DFT results

CsBi2F7 (space group Cmmm), (100) surface, 10.9 Å film / HISS / calculated minimum direct band gap 5.436 eV
CaSn2Te3 (space group P-3m1) / HSE06 / calculated minimum direct band gap 0.949 eV
orthorhombic lithium cyanide(010) surface (space group Pnma, No. 62), film 9.1 angstroms in thickness / HSE06 / calculated minimum direct band gap 7.526 eV
TlInF3 (space group C2/m), (010) surface, 6.5 Å film / r²SCAN / calculated minimum direct band gap 2.134 eV
CaPS3 (space group R-3), sheet, 4 layers / HSE06+D3 / calculated minimum direct band gap 3.963 eV
orthorhombic ordered Ge$_{0.75}$Si$_{0.25}$ (space group Pmm2, No. 25) / LDA (remark: doubtful: the gap is so narrow that the bands may be crossed or inverted) / calculated minimum direct band gap 0.203 eV
monoclinic LiBaGaP$_2$(100) surface (space group C2/m, No. 12), film 21.6 angstroms in thickness / HSE06 / calculated minimum direct band gap 1.212 eV
monoclinic Rb$_2$TeO$_2$F$_4$(110) surface (space group C2/m, No. 12), film 20.7 angstroms in thickness / HISS / calculated minimum direct band gap 6.230 eV
cubic lithium hexahydridoplatinate(IV) (space group Fm$\bar{3}$m, No. 225), (111) face, film 7.6 angstroms in thickness / HSE06 / calculated minimum direct band gap 4.858 eV
monoclinic Cu$_2$HgGeSSe$_3$ (space group Cm, No. 8) / HSE06 / calculated minimum direct band gap 0.627 eV / hole eff. mass (directional harmonic avg.) 0.234 mₑ
monoclinic BiInSb$_2$Se$_6$ (space group Cm, No. 8), freestanding sheet, 1 layer thick / HSEsol / calculated minimum direct band gap 1.584 eV / hole eff. mass (directional harmonic avg.) 0.751 mₑ
tetragonal PoGa$_2$Se$_4$ (space group I4/m, No. 87) / HSE06 / calculated minimum direct band gap 2.600 eV
Ga5PAs3Sb (space group Cm) / LDA (remark: doubtful: the gap is so narrow that the bands may be crossed or inverted) / calculated minimum direct band gap 0.092 eV
orthorhombic Y$_2$ScN$_3$(010) surface (space group Immm, No. 71), film 4.8 angstroms in thickness / HISS / calculated minimum direct band gap 2.143 eV
scheelite-type LiBiF$_4$ / optPBE-vdW / calculated minimum direct band gap 5.213 eV
tetragonal CaZrV$_2$O$_8$(100) surface (space group I$\bar{4}$m2, No. 119), film 10.5 angstroms in thickness / HSE06 / calculated minimum direct band gap 4.168 eV
tetragonal palladium monosulfide(101) surface (space group P4$_2$/mmc, No. 131), film 12.1 angstroms in thickness / HSE06 / calculated minimum direct band gap 1.279 eV; vs measured: PdS (P42/m): band gap = 1.6 eV (approximate, n-type)
monoclinic Ca$_2$CdI$_6$ (space group C2/m, No. 12) / HSE06+D3 / calculated minimum direct band gap 3.525 eV
BaPbHgO2Br2 (space group Cm) / HISS+SOC / calculated minimum direct band gap 4.119 eV
monoclinic ordered In$_2$S$_{1.5}$Se$_{1.5}$ (space group Pm, No. 6) / HSE06+D3(BJ) / calculated minimum direct band gap 1.281 eV / hole eff. mass (directional harmonic avg.) 0.605 mₑ
Ca2Au2PSb (space group P3m1), (11-20) surface, 6.7 Å film / HSE12s / calculated minimum direct band gap 1.776 eV
monoclinic CaOCl (space group C2/m, No. 12), freestanding sheet, 2 layers thick / HSE06+D3 / calculated minimum direct band gap 5.447 eV / hole eff. mass (directional harmonic avg.) 1.645 mₑ
Sr$_2$LuNbO$_6$ double perovskite / HSE06 / calculated minimum direct band gap 4.959 eV
cubic FrTlCl$_3$(110) surface (space group Fm$\bar{3}$m, No. 225), film 11.7 angstroms in thickness / r²SCAN / calculated minimum direct band gap 1.176 eV
cubic Sr$_2$OsH$_6$(110) surface (space group Fm$\bar{3}$m, No. 225), film 5.3 angstroms in thickness / HSE06 / calculated minimum direct band gap 2.792 eV
Rb2MgCl2Br2 (space group I4/mmm), (100) surface, 5.0 Å film / HSEsol / calculated minimum direct band gap 5.378 eV
trigonal SrInAlGe$_2$(11$\bar{2}$0) surface (space group P3m1, No. 156), film 4.4 angstroms in thickness / optB88-vdW / calculated minimum direct band gap 0.454 eV
monoclinic Cd$_3$S$_2$Se(010) surface (space group Cc, No. 9), film 7.3 angstroms in thickness / HSE06 / calculated minimum direct band gap 2.449 eV
rhombohedral cadmium carbodiimide(11$\bar{2}$0) surface (space group R$\bar{3}$m, No. 166), film 8.8 angstroms in thickness / sX-LDA / calculated minimum direct band gap 2.856 eV
BaSn2O3 (space group Imma), (001) surface, 5.1 Å film / HSE12 / calculated minimum direct band gap 2.369 eV
HgTlCl, (100) surface slab, thickness: approx. 9 Å, indexing: ordered cell, substitution: Br for outermost Cl / HISS / calculated minimum direct band gap 2.105 eV
monoclinic CsAsH$_2$ (space group Cm, No. 8) / WC / calculated minimum direct band gap 1.881 eV